First-principles data

- tetragonal MgPtIn(110) surface [I4mm], 14.7 Å thick layer: DFT-PBEsol DOS near E_F (about ±0.2 eV) 0.359 states/eV per atom
- Ti2WRu [P4/mmm]: DFT-HSE06 DOS near E_F (about ±0.4 eV) 0.666 states/eV per atom
- cubic Mn2ZnGa [Fm-3m], Ni at the Mn position (NiMn), 1-in-16 replacement: DFT-PBEsol DOS near E_F (about ±0.4 eV) 0.687 states/eV per atom, spin polarization near E_F -45.02 %, total magnetic moment per cell 33.96 Bohr magnetons, largest local spin magnetic moment μ_spin 2.580 Bohr magnetons
- FePd3 [I4/mmm], (100) surface, 3.8 Å film: r²SCAN+SOC work function 4.66 eV